First-principles data

Within DFT (PBEsol), tetragonal Hf2VRu [P4/mmm] is found to have a calculated energy band gap of 0.00 eV. B1 magnesium selenide was studied in GW (G0W0@PBE), where its calculated energy band gap equals 2.96 eV. When MgSe (zincblende, F-43m) is measured, the band gap is 4.0 eV. Within BLYP, cubic osmium ditelluride [Pa-3] is found to have a calculated energy band gap of 0.00 eV. Within HSE06 hybrid DFT, TiGeO4 [Cmmm] (on the lattice of SnGeO4) is found to have a calculated energy band gap of 2.15 eV.